[rev-vdW-DF2] CH3O* on N(CH3)2-precovered Mo(321), 3.6 N(CH3)2 nm⁻², supercell area of 1.11 nm²: d_min(O–Mo), adsorbate O to surface Mo = 2.12 Å, length of the C–H bond in the adsorbed state = 1.10 Å, length of the C–O bond in the adsorbed state = 1.44 Å